Calculated properties

compound & system & theory & remark & result \\
\hline
amorphous oxide of In and Ga in the atomic ratio 3:1 & O atom (of a hydroxyl; neighbours Ga at 1.91 Å (which has 5 O), Ga at 1.95 Å (5 O); H at 0.978 Å; 0.98 Å from the defect) at interstitial H (charge +1; as a hydroxyl; nearest metals Ga at 2.4 Å, In at 2.5 Å, Ga at 2.5 Å, In at 2.6 Å and In at 3.3 Å), 1 eV broadening applied, energy calibrant: measured ZnO peak & r2SCAN with a full core hole & such values missed their lab check; a learned potential made the glass & leading-edge position of the O K-edge XAS at σ_abs = 0.25 Mb 534.24 eV; center of gravity of the O K-edge absorption from 528 to 548 eV 539.98 eV; energy of the 1st of 3 peaks in the oxygen K-edge X-ray absorption spectrum 536.4 eV; O K-edge absorption peak energy (2nd of 3 peaks) 539.5 eV; O K-edge XAS peak energy E_peak (3rd of 3) 547.1 eV \\
amorphous InGaZnO4 with a low mass density of 5.24 g cm⁻³ & O atom (neighbours Ga at 1.87 Å (which has 4 O), Ga at 1.94 Å (5 O), Zn at 1.99 Å (4 O)), defect-free quenched configuration #2, spectral broadening 1 eV, measured ZnO peak used as the energy calibration standard & r2SCAN with a full core hole & such values missed their lab check; a learned potential made the glass & leading-edge position of the O K-edge XAS at σ_abs = 0.25 Mb 531.93 eV; center of gravity of the O K-edge absorption from 528 to 548 eV 538.90 eV; energy of the 1st of 4 peaks in the oxygen K-edge X-ray absorption spectrum 534.1 eV; O K-edge absorption peak energy (2nd of 4 peaks) 536.6 eV; O K-edge XAS peak energy E_peak (3rd of 4) 541.1 eV; E_peak (O K-edge XAS, peak 4 of 4) 545.3 eV \\
amorphous Ga2O3 & O atom (of a hydroxyl; neighbours Ga at 1.89 Å (which has 4 O), Ga at 1.99 Å (5 O); H at 0.985 Å; 0.98 Å from the defect) at interstitial H (charge +1; as a hydroxyl; nearest metals Ga at 2.4 Å, Ga at 2.5 Å, Ga at 2.8 Å, Ga at 3.3 Å and Ga at 3.3 Å), 1 eV broadening, energy scale calibrated to ZnO's measured peak & r2SCAN with a full core hole & such values missed their lab check; a learned potential made the glass; includes a lasting rearrangement of the glass & leading-edge position of the O K-edge XAS at σ_abs = 0.25 Mb 534.51 eV; center of gravity of the O K-edge absorption from 528 to 548 eV 539.80 eV; energy of the 1st of 3 peaks in the oxygen K-edge X-ray absorption spectrum 536.8 eV; O K-edge absorption peak energy (2nd of 3 peaks) 539.1 eV; O K-edge XAS peak energy E_peak (3rd of 3) 546.8 eV \\
a-InGaZnO (In:Ga:Zn = 1:3:6) & O atom (neighbours Zn at 1.88 Å (which has 4 O), Zn at 1.94 Å (3 O), In at 2.11 Å (5 O), Zn at 2.41 Å (5 O); 3.21 Å from the defect) at an O vacancy (charge 0; the missing O was bonded to 1 Ga and 3 Zn; nearest metals Zn at 1.5 Å, Zn at 1.6 Å, Zn at 1.9 Å, Ga at 2.6 Å and Zn at 3.1 Å), 1 eV broadening applied, energy calibrant: measured ZnO peak & LAK with a full core hole on r2SCAN geometries & such values missed their lab check; a learned potential made the glass; includes a lasting rearrangement of the glass & leading-edge position of the O K-edge XAS at σ_abs = 0.25 Mb 531.47 eV; center of gravity of the O K-edge absorption from 528 to 548 eV 538.36 eV; energy of the 1st of 4 peaks in the oxygen K-edge X-ray absorption spectrum 533.5 eV; O K-edge absorption peak energy (2nd of 4 peaks) 536.3 eV; O K-edge XAS peak energy E_peak (3rd of 4) 539.6 eV; E_peak (O K-edge XAS, peak 4 of 4) 544.9 eV \\
a-InGaZnO (In:Ga:Zn = 5:1:6) & O atom (neighbours Zn at 1.96 Å (which has 4 O), In at 2.02 Å (4 O), In at 2.12 Å (5 O)), defect-free quenched configuration #3, spectral broadening 1 eV, measured ZnO peak used as the energy calibration standard & r2SCAN with a full core hole & such values missed their lab check; a learned potential made the glass & leading-edge position of the O K-edge XAS at σ_abs = 0.25 Mb 531.01 eV; center of gravity of the O K-edge absorption from 528 to 548 eV 538.66 eV; energy of the 1st of 4 peaks in the oxygen K-edge X-ray absorption spectrum 532.8 eV; O K-edge absorption peak energy (2nd of 4 peaks) 536.3 eV; O K-edge XAS peak energy E_peak (3rd of 4) 538.7 eV; E_peak (O K-edge XAS, peak 4 of 4) 541.6 eV \\
amorphous In-Ga-Zn oxide (In:Ga:Zn = 2:1:1) & O atom (neighbours Zn at 1.88 Å (which has 4 O), In at 2.15 Å (5 O), In at 2.19 Å (5 O)), defect-free, quenched sample 4, 1 eV broadening, energy scale calibrated to ZnO's measured peak & LAK with a full core hole on r2SCAN geometries & such values missed their lab check; a learned potential made the glass & leading-edge position of the O K-edge XAS at σ_abs = 0.25 Mb 531.29 eV; center of gravity of the O K-edge absorption from 528 to 548 eV 538.10 eV; energy of the 1st of 4 peaks in the oxygen K-edge X-ray absorption spectrum 533.2 eV; O K-edge absorption peak energy (2nd of 4 peaks) 535.7 eV; O K-edge XAS peak energy E_peak (3rd of 4) 541.0 eV; E_peak (O K-edge XAS, peak 4 of 4) 543.3 eV \\
a-InGaZnO (In:Ga:Zn = 2:2:1) & O atom (of a hydroxyl; neighbours Ga at 1.86 Å (which has 4 O), In at 2.31 Å (6 O), Zn at 2.39 Å (5 O); H at 0.973 Å; 0.97 Å from the defect) at interstitial H (charge +1; as a hydroxyl; nearest metals Ga at 2.4 Å, In at 2.5 Å, Zn at 2.8 Å, Ga at 2.9 Å and In at 3.4 Å), 1 eV broadening applied, energy calibrant: measured ZnO peak & r2SCAN with a full core hole & such values missed their lab check; a learned potential made the glass & leading-edge position of the O K-edge XAS at σ_abs = 0.25 Mb 533.72 eV; center of gravity of the O K-edge absorption from 528 to 548 eV 539.50 eV; energy of the 1st of 3 peaks in the oxygen K-edge X-ray absorption spectrum 535.9 eV; O K-edge absorption peak energy (2nd of 3 peaks) 538.5 eV; O K-edge XAS peak energy E_peak (3rd of 3) 541.2 eV \\
amorphous In-Ga oxide (In:Ga = 1:1) & O atom (of those within 4 Å) whose 1s level changes most at an O vacancy (charge 0) & LAK with a full core hole on r2SCAN geometries & such values missed their lab check; a learned potential made the glass; some sites may ionize in a larger cell; some sites aren't minima in HSE06; some sites include a lasting rearrangement of the glass & onset energy E_onset of the O K absorption edge at 0.25 Mb (average of 16 site values, 1 eV broadening, calibrated against the measured ZnO peak) 531.62 eV; lower end of the range of oxygen K-edge onsets across 16 sites (defined at 0.25 Mb, 1 eV spectral broadening, energy axis calibrated with the measured ZnO peak) 530.89 eV; oxygen K-edge X-ray absorption threshold, highest of 16 sites, taken where the cross section reaches 0.25 Mb with 1 eV broadening and calibration against the measured peak of ZnO 533.08 eV; standard deviation (1σ) of the O K-edge absorption onset over 16 sites 0.65 eV; centroid of the O K-edge X-ray absorption spectrum between 528 and 548 eV, broadened by 1 eV, aligned to the experimental peak of ZnO and averaged over 16 sites 538.46 eV; lowest of 16 site-resolved oxygen K-edge absorption centroids (taken from 528 to 548 eV, spectra broadened by 1 eV and calibrated to the experimental ZnO peak) 537.92 eV \\